First-principles data

r2SCAN+rVV10 predicts that the band of the Al-C stretch of CH3 bonded to Al and Hf (mixed with the Al-O stretch of OH bonded to Al and Hf; one mode per cell) at the reacting site after the step O-H* + AlMe3 → O-AlMe2* + CH4 on OH-covered monoclinic HfO2(-111) (2.3 terminal OH nm⁻², 2.3 bridging OH nm⁻²) (supercell cross-section 1.3 nm²) (remark: the product may have lower forms) has a mean length of the stretching bonds of 2.016 Å, a Cartesian force constant between the bond's two atoms (along the bond) of 8.9 eV/Å² and a share of the named motion in the band of 42 %. r2SCAN+rVV10 gives the band of the Si-O stretch of OH bonded to Si (mixed with the motion of the slab's own bonds; bend of OH bonded to Si; the higher in wavenumber of 2 such; 4 modes per cell) at the reacting site before the step Ga-O-H* + HfCl4 → Ga-O-HfCl3* + HCl (earlier: GaMe3 binds at O-H and loses Me as CH4, then H2O replaces the grafted group's Me with OH, releasing CH4 (twice)) on α-cristobalite SiO2(101) with 4.9 single silanols per nm² (1.6 nm² cell) (remark: such values missed their lab check in r2SCAN+rVV10) a harmonic wavenumber of the band's lowest mode of 958 cm-1, a harmonic wavenumber of the band's highest mode of 984 cm-1, a harmonic wavenumber (as seen by a field normal to the surface) of 979 cm-1 and a harmonic wavenumber (as seen by a field parallel to the surface) of 968 cm-1.